Simulation summary

With LDA, we obtain for Sc₄Ru₇Ge₆ (space group Im-3m) a mass density of 8.60 g cm⁻³, an energy above the convex hull of competing phases of 20 meV/atom and a Fermi-level density of states of 0.65 per eV per atom.
Calculations on Mg4CdS5 (space group R3m) with derived from DFT (r²SCAN) yield an Eg (r2SCAN starting point of G0W0) of 2.85 eV.
Calculations on SiPN₃ (space group Pmn2₁) with r²SCAN+rVV10 yield a B0 of 148 GPa.
Calculations on LaGaSe₂ (space group Pm) with HSE06 yield a computed lowest direct bandgap of 1.72 eV.